| Formula | Theory | Remark | High-frequency (clamped-ion) inverse interface capacitance [m²/F] | EOT adder in the frozen-ion approximation [Å] |
|---|---|---|---|---|
| Pnma YScO$_{3}$(100)/Fm-3m Ir(100) interface | r²SCAN+rVV10 | an idealized interface; this method failed its lab check | -0.6 | -0.2 |
| I4$_{1}$/amd HfSiO$_{4}$(101)/Fm-3m Ni(111) interface | r²SCAN+rVV10 | an idealized interface; this method failed its lab check | 0.5 | 0.2 |
| R-3m YOF(01-12)/P-6m2 WN(0001) interface | r²SCAN+rVV10 | an idealized interface; this method failed its lab check | -1.1 | -0.4 |
| P4$_{2}$/nmc HfO$_{2}$(001) (distorted by relaxation)/Fm-3m TiC(100) interface | r²SCAN+rVV10 | an idealized interface; this method failed its lab check | 1.0 | 0.3 |
| Fm-3m BaF$_{2}$(110)/P4$_{2}$/mnm RuO$_{2}$(100) interface | r²SCAN+rVV10 | an idealized interface; this method failed its lab check | 1.6 | 0.5 |
| C2/c Nb$_{2}$O$_{5}$(100)/P-6m2 WN(0001) interface | r²SCAN+rVV10 | an idealized interface; this method failed its lab check | -1.4 | -0.5 |
| epitaxial SrTiO$_{3}$/Si(100) interface, with 4 added O atoms | r²SCAN+rVV10 | an idealized interface; not checked against measurements | 12.0 | 4.1 |
| P4$_{1}$2$_{1}$2 TeO$_{2}$(101)/Fm-3m Ag(111) interface | r²SCAN+rVV10 | an idealized interface; this method failed its lab check | -1.8 | -0.6 |
| C2/m Al$_{2}$O$_{3}$(100)/Im-3m Fe(100) interface | r²SCAN+rVV10 | an idealized interface; this method failed its lab check | -0.6 | -0.2 |
| R-3c AlF$_{3}$(11-20)/P6$_{3}$/mmc Ru(10-10) interface | r²SCAN+rVV10 | an idealized interface; this method failed its lab check | -0.3 | -0.1 |
| Fd-3m C(111)/Fm-3m TiC(100) interface | r²SCAN+rVV10 | an idealized interface; this method failed its lab check | -3.1 | -1.1 |
| Fm-3m HfO2(111), distorted by relaxation, on Fm-3m NbN(100) | r²SCAN+rVV10 | an idealized interface; this method failed its lab check | -0.2 | -0.1 |
| Pca2$_{1}$ HfO$_{2}$(110)/Fm-3m Pd(111) interface | r²SCAN+rVV10 | an idealized interface; this method failed its lab check | -0.3 | -0.1 |
| P4/nmm LaOCl(001)/Fm-3m Rh(100) interface | r²SCAN+rVV10 | an idealized interface; this method failed its lab check | -2.0 | -0.7 |
| Pca2$_{1}$ HfO$_{2}$(110)/Fm-3m Ag(110) interface | r²SCAN+rVV10 | an idealized interface; this method failed its lab check | 1.4 | 0.5 |
| Fm-3m CaF$_{2}$(111)/P6$_{3}$/mmc Ti(0001) interface | r²SCAN+rVV10 | an idealized interface; this method failed its lab check | -2.5 | -0.9 |